DFT results

Q: What does DFT (r2SCAN) give for interstitial O near the interface of SiO2 with Al0.25Ga0.75N of either polarity (0.5 Å into the amorphous SiO2 from interface 2, the N face, (000-1), of Al0.25Ga0.75N against SiO2, bonded to 1 Ga + 1 Si at charge +2, bonded to 1 Ga + 1 Si at charge -2) (remark: one site in one model; shallow levels aren't counted; includes a wider rearrangement of the stack; the defect moves or rebonds away from this site; its depth differs with its charge)?
A: The energetically favoured charge state with EF at the top of the Al0.25Ga0.75N valence band is 1 e and the q(EF = E_CBM), Al0.25Ga0.75N is -2 e.

Task: estimate the TASK result for a V_N–H complex near the Si3N4/polar Al0.25Ga0.75N interface (1.4 Å inside the a-Si3N4 layer, measured from interface 2 with the N-face (000-1) of Al0.25Ga0.75N) (remark: one site in one model; shallow levels aren't counted; the passivant doesn't stay bonded at the defect; its depth differs with its charge).
Answer: energetically favoured charge state with EF at the top of the Al0.25Ga0.75N valence band 2 e and q(EF = E_CBM), Al0.25Ga0.75N 0.00 e